Calculated properties

A Br interstitial defect in ordered Cd0.5Zn0.5SiP2 (space group I-4, #82) was studied in r2SCAN, against HSE06's band edges, where its defect's donor level, below the conduction-band bottom equals 0.65 eV, its defect's acceptor level, above the valence-band top equals 1.70 eV and its defect's deepest level, from the nearer band edge equals 0.65 eV.
Within r2SCAN, against HSE06's band edges, a Br interstitial defect in orthorhombic Y2TiO5 (space group Pnma, #62) is found to have a defect's donor level, below the conduction-band bottom of 3.67 eV, a defect's acceptor level, above the valence-band top of 1.52 eV and a defect's deepest level, from the nearer band edge of 1.52 eV.